With r2SCAN+rVV10, we obtain for F on the clean (-111) surface of monoclinic HfO2 (coverage of 0.76 nm⁻²) a shortest bond length between an F atom of the adsorbate and an Hf atom of the surface of 2.04 Å.